As measured, Cu3AsS4 (phase not stated) has a shear modulus of 47.5 GPa (298 K, ultrasound) and a Young's modulus of 132 GPa (298 K). According to r2SCAN, tetragonal Cu3AsS4 has an arithmetic mean of the Voigt and Reuss shear moduli of 35.57 GPa, a Young's modulus (Voigt–Reuss–Hill average) of 93.25 GPa, a second-order elastic constant C11 of 111.8 GPa, a second-order elastic constant C12 of 66.77 GPa, a second-order elastic constant C13 of 67.90 GPa and a second-order elastic constant C33 of 110.4 GPa.
As measured, unstrained Nb2AlC (P63/mmc) has a resistivity of 29.4 μΩ cm (ceramic). At the PBEsol level, 211 MAX phase Nb2AlC (+2.4% uniaxial strain along [0001]) shows a phonon contribution to the basal-plane electrical resistivity at 300 K of 11.67 μΩ-cm, a ρc (phonon-limited, 300 K) of 58.11 μΩ-cm, an EPC constant λ of 0.320 and an electronic mean free path ℓ at 300 K of 8.764 nm.